Calculated properties

- RuCp2 adsorbed on Ru(10-15) precovered with 1.8 (Cp) per nm², supercell area of 1.69 nm²: r2SCAN+rVV10//rev-vdW-DF2 (remark: the same calculation in rev-vdW-DF2 missed its lab check on clean surfaces; an adsorbate's ring lies on the surface, and has nearly left its metal; an adsorbed state may be short-lived; it binds differently on the clean surface) change in adsorption energy from the clean surface (positive if weaker) 0.85 eV